First-principles data

G0W0 with spin-orbit coupling predicts that tetragonal Ag2GaAlTe4 (I-4) has a calculated energy gap of 1.61 eV.